[DFT (r2SCAN)] cubic LaFe4Sb12 (space group #204), wavelength: 633, thickness: 10: lowest plasma energy E_p over electric-field directions = 1.47 eV, plasma frequency anisotropy ω_p,mid/ω_p,max along the principal axes = 1, reflectance at 633 nm = 57 %, quasi-static Q_LSPR (−ε_1/ε_2) at 633 nm = 0.00, L* = 80, colour coordinate a* = 2
[DFT (PBEsol)] tetragonal CaY2O2 (space group #139), wavelength: 1550, thickness: 10: lowest plasma energy E_p over electric-field directions = 1.16 eV, plasma frequency anisotropy ω_p,mid/ω_p,max along the principal axes = 1, energy width ΔE of the transparent range above the lowest plasmon resonance = 0.00 eV, reflectance at 1550 nm = 76 %, quasi-static Q_LSPR (−ε_1/ε_2) at 1550 nm = 1.71, L* = 65
[DFT (r2SCAN)] 2H-tantalum disulfide (space group #194), wavelength: 500, thickness: 10: lowest plasma energy E_p over electric-field directions = 1.21 eV, plasma frequency anisotropy ω_p,mid/ω_p,max along the principal axes = 1, energy width ΔE of the transparent range above the lowest plasmon resonance = 0.73 eV, reflectance at 500 nm = 23 %, quasi-static Q_LSPR (−ε_1/ε_2) at 500 nm = 0.00, L* = 55
[DFT (r2SCAN)] Y3Cu4Si4 (space group Immm), wavelength: 1550, thickness: 10: lowest plasma energy E_p over electric-field directions = 2.43 eV, plasma frequency anisotropy ω_p,mid/ω_p,max along the principal axes = 0.76, reflectance at 1550 nm = 55 %, quasi-static Q_LSPR (−ε_1/ε_2) at 1550 nm = 0.00, L* = 74, colour coordinate a* = 2
[DFT (r2SCAN)] rutile ruthenium dioxide: lowest plasma energy E_p over electric-field directions = 3.39 eV, plasma frequency anisotropy ω_p,mid/ω_p,max along the principal axes = 1, solar absorptivity of a planar surface = 44 %, luminous transmittance in daylight (10 nm film) = 85 %, quasi-static Q_LSPR (−ε_1/ε_2) at 633 nm = 2.10, reflectance at 633 nm = 73 %
[DFT (PBEsol)] La3Au2N (space group Cmcm), wavelength: 633, thickness: 10: lowest plasma energy E_p over electric-field directions = 1.61 eV, plasma frequency anisotropy ω_p,mid/ω_p,max along the principal axes = 0.97, reflectance at 633 nm = 52 %, quasi-static Q_LSPR (−ε_1/ε_2) at 633 nm = 0.45, L* = 70, colour coordinate a* = 9
[DFT (r2SCAN)] La3Ta2N6 (space group I4/mmm): lowest plasma energy E_p over electric-field directions = 0.39 eV, plasma frequency anisotropy ω_p,mid/ω_p,max along the principal axes = 1, solar absorptivity of a planar surface = 69 %, luminous transmittance in daylight (10 nm film) = 66 %, quasi-static Q_LSPR (−ε_1/ε_2) at 633 nm = 0.00, reflectance at 633 nm = 23 %
[r2SCAN+rVV10] orthorhombic CuS (space group Cmcm): lowest plasma energy E_p over electric-field directions = 1.38 eV, plasma frequency anisotropy ω_p,mid/ω_p,max along the principal axes = 0.99, solar absorptivity of a planar surface = 60 %, luminous transmittance in daylight (10 nm film) = 69 %, quasi-static Q_LSPR (−ε_1/ε_2) at 633 nm = 0.00, reflectance at 633 nm = 13 %
[r2SCAN+rVV10] Ga3Te4 (space group P-43m): lowest plasma energy E_p over electric-field directions = 3.54 eV, plasma frequency anisotropy ω_p,mid/ω_p,max along the principal axes = 1, solar absorptivity of a planar surface = 65 %, luminous transmittance in daylight (10 nm film) = 54 %, quasi-static Q_LSPR (−ε_1/ε_2) at 633 nm = 0.00, reflectance at 633 nm = 25 %
[DFT (r2SCAN)] Heusler Co2FeGa: lowest plasma energy E_p over electric-field directions = 5.98 eV, plasma frequency anisotropy ω_p,mid/ω_p,max along the principal axes = 1, solar absorptivity of a planar surface = 40 %, luminous transmittance in daylight (10 nm film) = 13 %, quasi-static Q_LSPR (−ε_1/ε_2) at 633 nm = 0.00, reflectance at 633 nm = 61 %
[DFT (PBEsol)] rhombohedral nickel carbide, wavelength: 633, thickness: 10: lowest plasma energy E_p over electric-field directions = 3.43 eV, plasma frequency anisotropy ω_p,mid/ω_p,max along the principal axes = 0.82, reflectance at 633 nm = 52 %, quasi-static Q_LSPR (−ε_1/ε_2) at 633 nm = 0.11, L* = 74, colour coordinate a* = 1
[DFT (PBEsol)] cubic ZrCu5 (space group #216), wavelength: 633, thickness: 10: lowest plasma energy E_p over electric-field directions = 3.92 eV, plasma frequency anisotropy ω_p,mid/ω_p,max along the principal axes = 1, reflectance at 633 nm = 63 %, quasi-static Q_LSPR (−ε_1/ε_2) at 633 nm = 0.27, L* = 81, colour coordinate a* = 4
[DFT (r2SCAN)] cubic CuZr4S8 (space group #216): lowest plasma energy E_p over electric-field directions = 2.38 eV, plasma frequency anisotropy ω_p,mid/ω_p,max along the principal axes = 1, solar absorptivity of a planar surface = 70 %, luminous transmittance in daylight (10 nm film) = 40 %, quasi-static Q_LSPR (−ε_1/ε_2) at 633 nm = 0.00, reflectance at 633 nm = 38 %